Calculated properties

* GST-124 (R3m, no. 160), ultrathin sheet, 1L nanosheet: rev-vdW-DF2 calculated minimum direct band gap 0.558 eV
* vacancy-ordered double perovskite rubidium hexachlorotitanate(IV): GGA-PBE calculated minimum direct band gap 2.188 eV
* alpha-stannous selenide (Pnma, no. 62): SCAN calculated minimum direct band gap 0.869 eV [measured: smallest direct gap 1.2 eV (orthorhombic, 300 K)]
* germanium, (111)-oriented surface, 6.6 Å thick hydrogen-passivated film: PBE+D3(BJ) calculated minimum direct band gap 0.710 eV